Calculated properties

compound, case, theory, remark, Ru 3d5/2 chemical shift referenced to the substrate's own Ru 3d5/2 line [eV], initial-state contribution to the substrate-referenced ruthenium 3d5/2 binding-energy shift [eV], final-state (screening) contribution to the Ru 3d5/2 binding energy shift from the substrate line [eV]
pristine RuAl (110) facet, "surface Ru atom (bonded to H, 6 Al and 4 Ru; level with the adsorbate-free surface's top heavy atom) beside reacted (benzene)(1,3-cyclohexadiene)ruthenium (split into C12H13Ru (on Al and Ru) and H (on Ru)), surface coverage 1.00 nm⁻²", r2SCAN ΔSCF on r2SCAN+rVV10 geometries, "its lab check passed, but had no case like this; other products may be lower", -0.05, 0.06, -0.11